DFT results

compound & space group & method & formation energy per atom [eV atom⁻¹] \\
\hline
Sc3Cu4Sn4 & Immm & r2SCAN & -0.4 \\
Zn5Au4Ir & P4/mmm & r2SCAN & -0.2 \\